## alpha-quartz SiO2, germanium-nitrogen pair (Ge_Si–N_O), charge 0, spin 1/2, about C1 symmetry, nucleus: Si with 3 O at 1.60 to 1.61 Å and 1 N at 1.71 Å, 1.71 Å from the atom with the most spin
DD-PBE0 on HSE06 geometries results
remark: the isotropic part lacks core polarization
²⁹Si Fermi contact term: 41.4 MHz
anisotropic ²⁹Si hyperfine constant b (A∥ = a + 2b): 0.62 MHz

## one Ir atom on free-standing monolayer 1H-MoS2 with two S vacancies, one in each face and as close as they can be, at 4% biaxial tension, at the transition state for passing through
r2SCAN+rVV10 results
d⊥ from the sheet mid-plane: 0.00 Å
Bader partial charge of iridium: -0.74 e
m_Hirshfeld(Ir): 0.09 Bohr magnetons
N↑ − N↓: 1 Bohr magnetons
nearest-neighbor Ir–Mo distance: 2.32 Å
energy cost of deforming the sheet: 1.73 eV

## GeSi3 [P-4m2], Cd on Ge's site, an ordered alloy
DFT (r2SCAN) results
unpaired-spin count for q = 0: 0.0
unpaired-spin count for q = -1: 1
unpaired-spin count for q = -2: 0.0
Cd local moment for q = -1 (PAW sphere): 0.06 Bohr magnetons

## the aqueous oxidation of the Si-Si bond of Si(SiH3)2(OH)-SiH3 (a cluster model of silicon) by H2O2 with F⁻, 3 further explicit waters, etchant at 1 mol/L, its parts already together, an alternative to the lowest path found, multistep oxidation
ωB97M-V/C-PCM//B3LYP-D4 results
remark: this method missed its lab check
largest free energy barrier at 25 °C measured from the reactants or any preceding minimum: 73.4 kJ/mol

## amorphous HfO2 with 6.7×10¹⁴ OH/cm², reaction O-H* + Hf(MeCp)2Me(OMe) → O-Hf(MeCp)2Me* + MeOH (Hf(MeCp)2Me(OMe) = methoxo(methyl)bis(methylcyclopentadienyl)hafnium) at a full inhibitor layer of bis(dimethylamino)dimethylsilane (bound by SiMe2(NMe2)2 + H* → SiC4H12N* + C2H7N; 1.7 per nm²), less one molecule per cell,, in-plane cell area 1.19 nm²
optB88-vdW//r2SCAN+rVV10 results
remark: not checked against measurements; one patch of a glass that a learned potential made
transition-state energy referenced to the reactants at infinite separation: -0.61 eV
activation energy from the adsorbed state: 1.10 eV
ETS(inhibited) − ETS(uninhibited), each at its best site: 0.16 eV
ΔE_rxn (separated reactants → separated products): -0.39 eV

## perovskite SrTiO3 with 4 Ca for Sr in 8 formula units, one quasi-random cell, (001) film at 0% biaxial strain, space group Pm, pseudocubic axes a ≤ b, single domain at 0 K and fixed strain
DFT-PBEsol results
remark: the same calculation in r2SCAN+rVV10 missed its lab check; the perovskite cell's tilts and polarity may come from its cation order; for one orientation of the dopants; the cell is polar, so this may be a frozen ferroelectric's response; omits the quantum motion that keeps real SrTiO3 non-polar
⟨εs⟩: 146
static out-of-plane permittivity: 172
static relative permittivity along the a axis: 51.1
static dielectric constant along b: 215
zero-frequency relative permittivity for E ∥ c: 172

## 4H-SiC, bromine-for-carbon substitution, 4H structure, h site of the C sublattice, defect charge +3, 1 × 10^20 defects per cm³, scattering by free carriers omitted
HSE06 (partly with r2SCAN force constants) + T-matrix and Boltzmann transport results
remark: the same calculation in r2SCAN missed its lab check on dopants that give free carriers; the defect's scattering is probably a little low; from a small supercell, whose images affect the defect strongly
average phonon-defect scattering rate at 2 THz due to force-constant changes only: 0.13 ns⁻¹
average phonon-defect scattering rate at 3 THz due to force-constant changes only: 0.68 ns⁻¹
average phonon-defect scattering rate at 4 THz due to force-constant changes only: 2.4 ns⁻¹
average phonon-defect scattering rate at 6 THz due to force-constant changes only: 25 ns⁻¹
average phonon-defect scattering rate at 8 THz due to force-constant changes only: 170 ns⁻¹
average phonon-defect scattering rate at 12 THz due to force-constant changes only: 94 ns⁻¹

## Al-doped rutile TiO2 with 2 Al replacing Ti and 1 O vacancy per 8 formula units, lowest-energy ordering found, (110) film commensurate with its IrO2 substrate, monoclinic Cm, ideal rutile axes chosen so that a ≤ b, single domain, mechanically clamped response at 0 K
r2SCAN+rVV10 with PBEsol's Born charges and ε∞ results
remark: this method missed its lab check; the cell is polar, so this may be a frozen ferroelectric's response; undoped rutile TiO2 comes out much too soft
minimum principal static relative permittivity: 27.8
intermediate principal static dielectric constant: 37.7
max. principal static k-value: 41.6

## atomic Cl adsorbed on hydroxylated hexagonal La2O3(0001), with 10.0 OH per nm², at an adsorbate coverage of 0.83 per square nanometre
RPBE-D3//r2SCAN+rVV10 results
remark: not checked against measurements; one of several forms of this termination; the surface is metastable, as it has a lower form
electronic adsorption energy ΔE_ads, exothermic negative: -2.08 eV
adsorption energy E_ads, with ½ E(Cl2) as the adsorbate reference: -0.79 eV

## bare W(110), reaction [C2H5S]* + HfCl4 → Cl* + [C2H5S]HfCl3* at a full inhibitor layer of ethanethiol (bound by EtSH → C2H5S* + ½ H2; 6.1 per nm²), less one molecule per cell,, 1.48 nm² cell
r2SCAN+rVV10 results
net Bader charge of the reacting W atom at the TS: 0.17 e
net Bader charge of the reacting S atom at the TS: -0.67 e
net Bader charge of the reacting Hf atom at the TS: 2.09 e
net Bader charge of the reacting Cl atom at the TS: -0.67 e

## hydroxylated (111) surface of MgO with a bridging OH coverage of 13.1 nm⁻², Cl atom (bonded to Si; accepting 2 H bonds from O; one of 2 alike) of intact adsorbed SiCl4, surface concentration Γ = 1.09 nm⁻²
r2SCAN on r2SCAN+rVV10 geometries results
remark: a bond of the surface opens
Bader charge on Cl in the ground state: -0.74 e
Bader charge on Cl in the core-hole state, including the charge of the hole: 0.00 e
change in adsorbate Bader electron population from the ground state to the core-hole state (overestimates electron transfer): 0.13
CLS_max − CLS_min for Cl 2p3/2 over like atoms (initial state): 0.22 eV

## the gas-phase dissociation TaCl(OEt) → Ta(OEt) + Cl
r2SCAN-D4//ωB97X-D3(BJ) results
remark: not checked against measurements; a ground state's spin is unsure
bond cleavage energy at 0 K: 5.71 eV

## Ru [P63/mmc], in tension along [10-11], other stresses relaxed
RPBE results
remark: the same calculation in r2SCAN missed its lab check
ideal tensile strength (first maximum of the true stress): 26.1 GPa

## NiAl(110)/Ru(0001) coincidence interface containing interstitial oxygen, 0.93 nm² of interface per solute atom, supercell with 8:15 surface cells, rotation angle 30°, in-plane strains in Ru of -0.2% and -2.2%
DFT-PBEsol results
remark: the same calculation in r2SCAN missed its lab check; an idealized interface, with no sites tried inside the Ru; the conductor would break within itself first
solute-induced change in the work of separation per solute atom in the Rice-Wang model, solute on the Ru side after fracture (negative = embrittling): -1.81 eV

## gas-phase ligand exchange GeCl4 + Al(N(CH3)2)3 → GeCl3N(CH3)2 + Al(N(CH3)2)2Cl
PBE0-D3(BJ)//ωB97X-D3(BJ) results
remark: not checked against measurements
298 K activation enthalpy for the singlet channel measured from the separated-reactant asymptote: -5.2 kJ/mol

## bare α-Al2O3(0001), surface Al atom (bonded to 3 O, and to F of the adsorbate; 0.2 Å above the adsorbate-free surface's top heavy atom) beside reacted SiMe3F (split into C2H6FSi (on Al and O) and CH3 (on Al)), coverage 0.73 per nm²
HSE06 ΔSCF on r2SCAN+rVV10 geometries results
remark: its lab check passed, but had no case like this; its calibration, in a metal, may not carry over; other products may be lower
binding energy Eb of the aluminum 2p3/2 level with respect to the vacuum level of the surface without adsorbates (calibrated to one measured line): 78.91 eV

## short-circuited thin-film capacitor of (001)-oriented P4mm BaTiO3 contacted by the SrO planes of two SrRuO3(001) electrodes, 21 cation planes thick, ending in TiO2, cubic perovskite SrRuO3 strained to fit the film, abrupt single-domain model, planes counted from the interface that the polarization points away from
r2SCAN+rVV10 results
remark: not checked against measurements
average atoms-in-molecules (AIM) charge per cation in cation layer 1: 2.30 e
average atoms-in-molecules (AIM) charge per cation in cation layer 2: 1.56 e
average atoms-in-molecules (AIM) charge per cation in cation layer 3: 2.30 e
average atoms-in-molecules (AIM) charge per cation in cation layer 4: 1.56 e
average atoms-in-molecules (AIM) charge per cation in cation layer 5: 2.30 e
average atoms-in-molecules (AIM) charge per cation in cation layer 6: 1.56 e

## RuF5* → RuF4* + F* on the Al-terminated RuAl(100) surface
harmonic transition-state theory on r2SCAN+rVV10//rev-vdW-DF2 results
remark: the same calculation in rev-vdW-DF2 missed its lab check on barriers; it probably has a faster way to split
200 °C forward rate constant, log10(k/s⁻¹): 6.1
300 °C forward rate constant, log10(k/s⁻¹): 7.4
400 °C forward rate constant, log10(k/s⁻¹): 8.3
common logarithm of the rate constant of the back reaction in s⁻¹ per site, at 300 °C and unit coverages: -8.9
log10 of the fraction of gas-phase collisions with the surface that lead to reaction at 300 °C: 0.0

## bare (0001)-oriented cobalt surface, O atom (in Cl3MoO; bonded to Mo, and to 3 Co of the surface) of the adsorbed product of the step MoOCl4 → MoOCl3* + Cl*, surface concentration Γ = 1.19 nm⁻²
r2SCAN ΔSCF on r2SCAN+rVV10 geometries results
remark: its lab check passed, but had no case like this; the product may have lower forms
binding energy of the O 1s photoemission line (zero at the Fermi level, calibrated using one measured line): 530.16 eV

## Sb-doped 3C-SiC (F-43m, 7.6×10²⁰ cm⁻³, 1.56% of C sites substituted), periodically doped with neutral impurities, r2SCAN cell parameters from before doping, excluding SOC
TASK on r2SCAN geometries results
remark: not checked against measurements; the valence band edge is ill-defined
computed center of gravity of the in-gap impurity band relative to the valence-band maximum: 0.22 eV
computed minimum energy E_min of the impurity-derived gap states (vs. VBM): 0.02 eV
computed highest energy of the in-gap dopant band relative to the VB edge: 0.37 eV
occupancy of the in-gap impurity band: 100 %
degree of localisation on Sb of the impurity band in the gap: 27 %
fraction of the in-gap impurity band localized on the nearest neighbors of Sb: 10 %

## Si-substituted GaAs (F-43m, 3.7% Si occupancy on the Ga site, 8.1×10²⁰ cm⁻³), periodically doped with neutral impurities, r2SCAN cell parameters from before doping, excluding SOC
HSE06 on r2SCAN geometries results
remark: not checked against measurements; the sampled k-points may miss some valleys
Fermi level position with respect to the conduction band edge (EF − Ec): 0.807 eV

## the gas-phase reaction SiCl3(NHtBu) → SiCl3 + NHtBu
a collision-limit estimate on PBE0-D3(BJ) results
remark: not checked against measurements
upper bound on log10(k∞/s⁻¹) at 200 °C: -25.9
upper bound on log10(k∞/s⁻¹) at 300 °C: -17.8
upper bound on log10(k∞/s⁻¹) at 400 °C: -12.2

## F-terminated Si(100)-(2×1) (one F per dimer atom), etch step (*Si)SnF3 + HF(g) → *SiH + SnF4(g) (HF breaking the last Sn-Si back bond; once the site has reacted with 2 F2; Sn in place of the reacting Si atom), A_cell = 1.18 nm²
rev-vdW-DF2//r2SCAN+rVV10 results
remark: not checked against measurements
E_ads of the reactant (negative if bound): -0.37 eV

## bare Ge(100), with buckled dimers (p(2×2)), etch step (*Ge)2(*GeCl)GeCl → (*Ge)2GeCl2 + *Ge (Cl moving from its neighbour; once the site has reacted with 1 Cl2), 1.28 nm² cell
RPBE//r2SCAN+rVV10 results
remark: not checked against measurements; other bonds change too; the product isn't quite the equation's
reaction energy: 0.27 eV

## gas-phase reaction ScF3 → ScF2 + F
a collision-limit estimate on PBE0-D3(BJ) results
remark: not checked against measurements
upper bound on log10(k∞/s⁻¹) at 200 °C: -53.7
upper bound on log10(k∞/s⁻¹) at 300 °C: -41.3
upper bound on log10(k∞/s⁻¹) at 400 °C: -32.6

## interstitial O near the interface of amorphous SiO2 on amorphous InGaZnO4, 1.7 Å into the amorphous InGaZnO4 from interface 2, bonded to 1 O at charge +2, bonded to 1 Ga + 1 In + 1 Zn at charge -2
hybrid DFT (HSE06) results
remark: one site in one model
net spin moment, q = +1: 1 Bohr magnetons
nearest-neighbor distance of the O atom, to O, charge state +1: 1.31 Å
Q(O) from IAO analysis, charge state +1: -0.25 e
Hirshfeld spin moment of the O atom carrying the most spin, charge state +1: 0.47 Bohr magnetons

## the reaction 1/2 [NiCl2]2(g) + 1/2 Si3H8(g) → NiSi(s) + 1/2 SiCl4(g) + 2 H2(g)
r2SCAN+rVV10//rev-vdW-DF2 results
remark: this method missed its lab check, putting depositions too far uphill
reaction energy without zero-point or thermal corrections: -3.42 eV
free energy of reaction, ΔGr, at 200 °C and a partial pressure of 1 bar for each gas: -3.92 eV
free energy of reaction, ΔGr, at 300 °C and a partial pressure of 1 bar for each gas: -4.01 eV
free energy of reaction, ΔGr, at 400 °C and a partial pressure of 1 bar for each gas: -4.10 eV

## Mo (110), bare, reaction MoCl5 → MoCl4* + Cl* at a full inhibitor layer of 1-octanethiol (bound by OctSH → C8H17S* + ½ H2; 5.9 per nm²), less one molecule per cell,, 10 Pa gas pressure, 1.54 nm² cell
transition-state theory on optB88-vdW//r2SCAN+rVV10 results
remark: not checked against measurements; each molecule is taken to wait as the bound ion; from a constrained structure, not a true saddle; the adsorbed precursor is ionized, so this holds only at about one per cell; the inhibitors move aside, over an unknown barrier; the reference layer relaxed to a lower form; the top may be a constrained point on the way into the layer; with estimated vibrations
common logarithm of the forward reaction rate coefficient (per second, from the adsorbed state) at 400 °C: 4.2

## an isolated pair of neutral Cl and Mo atoms, lowest electronic state found, spin-unrestricted
scalar-relativistic r2SCAN results
expectation value of S² at a separation of 1.2 Å: 0.75
expectation value of S² at a separation of 1.3 Å: 0.75
expectation value of S² at a separation of 1.4 Å: 8.76
expectation value of S² at a separation of 1.5 Å: 8.76
expectation value of S² at a separation of 1.6 Å: 8.76
expectation value of S² at a separation of 1.8 Å: 8.76

## gas-phase dissociation GeCl2(PMe3) → GeCl(PMe3) + Cl
r2SCAN-D4//ωB97X-D3(BJ) results
remark: not checked against measurements
bond cleavage energy at 0 K: 3.95 eV

## amorphous Ga-Zn oxide (Ga:Zn = 1:2), Ga atom (with a share of the trapped electrons; neighbours O at 1.89, 1.89 and 1.98 Å; nearest metal Zn at 2.38 Å; 2.68 Å from the defect) at interstitial H (charge -1; as a hydroxyl; nearest metals Ga at 2.3 Å, Zn at 2.4 Å, Ga at 2.7 Å, Ga at 2.8 Å and Zn at 2.9 Å)
DFT (r2SCAN) results
remark: a learned potential made the glass; metals trap two of the electrons, and in HSE06 such forms are almost never as stable as charge +1
increase in s-electron count within the atomic sphere relative to the same atom without the defect: 0.11

## m-ZrO2 (110) slab in vacuum (P21/c, 8 cation layers), H2O uptake: 4 per 39 Å² per face
one-shot HSE06 on r2SCAN+rVV10 orbitals and geometries results
remark: not checked against measurements
energy with respect to the bulk monoclinic (P21/c) phase and isolated H2O at 0 K: -136.0 meV per cation